First-principles data

Formula, Space group, System, Theory, Remark, ΔEf [eV]
ZnGaBi, #216, "neutral H_i, 24-atom cell, chemical potentials of the pure elements", optB88-vdW, doubtful: it includes the strain energy of another functional's geometry, 0.74
In2TeSe, R-3m, "neutral Se-on-Te antisite, 28-atom cell, from the pure elements", r²SCAN, -, -0.30
Hf2NiAl3, #166, "neutral V_Ni, 24-atom cell, chemical potentials of the pure elements", r²SCAN, -, 2.75
Sr2SnS3Se, #40, "neutral Sn_Sr (7-fold site), 28-atom cell, chemical potentials of the pure elements", optB88-vdW, doubtful: it includes the strain energy of another functional's geometry, 3.80
HfPtSe2Te2, -, "neutral Pt_Hf in a sheet, 36-atom cell, chemical potentials of the pure elements", GAM, doubtful: it includes the strain energy of another functional's geometry, 1.28
ZnO, #156, "neutral O_i, 30-atom supercell, O-rich conditions", GGA-PBEsol, -, 1.76
Zr6AuSn2, #157, "neutral Sn_Zr (4-fold site), 27-atom cell, chemical potentials of the pure elements", r²SCAN+SOC, doubtful: it includes the strain energy of another functional's geometry, 0.29
In2SeS, #164, "neutral In_S, 32-atom cell, chemical potentials of the pure elements", r²SCAN+D3(BJ), -, 3.42
Ti2CoAl2, #107, "neutral Ti_Co, 25-atom cell, chemical potentials of the pure elements", HSE, doubtful: it includes the strain energy of another functional's geometry, 1.74
YMn2Al5, #139, "neutral Y_Al (12-fold site), 32-atom cell, chemical potentials of the pure elements", GGA-PBEsol, -, 1.63
Zr3GeO8, I-42m, "neutral Ge-on-Zr antisite (4-fold site), 24-atom cell, from the pure elements", LDA, doubtful: it includes the strain energy of another functional's geometry, 6.55
Ta2NbB6, #162, "neutral V_Ta, 27-atom cell, chemical potentials of the pure elements", r²SCAN, -, 0.81